| compound | space group | system | functional | remark | result |
|---|---|---|---|---|---|
| beta-Ga2O3 | C2/m, no. 12 | Zn_Ga-Ti_Ga pair, global-minimum configuration found for each charge state | HSE06 | the supercell may bias an open shell's anisotropy; not checked against measurements | lowest principal value of the elastic dipole (positive if it expands the crystal) (charge +1, Fermi level at the valence band top) 2.7 eV; middle principal value of the elastic dipole (positive if it expands the crystal) (charge +1, Fermi level at the valence band top) 5.8 eV; highest principal value of the elastic dipole (positive if it expands the crystal) (charge +1, Fermi level at the valence band top) 7.9 eV |
| surface obtained by adding 9.1 F atoms per nm² to bare Cu(111) | - | recoil ejection of Cu from the surface, out-of-plane outward kick to Cu, surface bonds 9 Cu-Cu and 2 Cu-F, 1.33 Å below the highest atom, 0.66 nm² cell, T 0 K | r2SCAN+rVV10 on r2SCAN geometries | the same calculation in r2SCAN missed its lab check on differences between elements' cohesive energies | frozen-atom removal energy (to take neutral Cu far away with every atom frozen) 4.90 eV |
| MgZnO2:F (space group Pmc2₁) with F substituting 6.25% of O, [F_O] = 2.6×10²¹ cm⁻³ | - | ordered alloy, periodic array of neutral dopants, site beside 2 Mg and 2 Zn, at the undoped r2SCAN lattice, site symmetry m, no spin-orbit coupling | HSE06 on r2SCAN geometries | not checked against measurements; another form is close in energy, and other methods may prefer it | shift of the valence band edge on doping (aligned at the host's cores) -0.128 eV; spectral weight kept by the valence band edge 86 %; share of the valence band edge on F 0.1 %; shift of the conduction band edge on doping (aligned at the host's cores) -0.470 eV; spectral weight kept by the conduction band edge 98 %; share of the conduction band edge on F 2.1 % |
| a shorted capacitor of wurtzite ZnO (0001) between RuAl(110) electrodes | - | 8 cation planes thick, CsCl-type RuAl strained to fit the film, abrupt single-domain model | LDA on r2SCAN+rVV10 geometries | the same calculation in r2SCAN+rVV10 missed its lab check; the electrode is strained by up to 6.2%; an electrode reconstructed; carriers spilled into the film in r2SCAN+rVV10, so barriers and fields reflect a pinned band edge, not the interface; includes any change in the interface's bonding | change in the electron barrier on polarization switching (pointing away from the electrode minus toward it) -1.01 eV |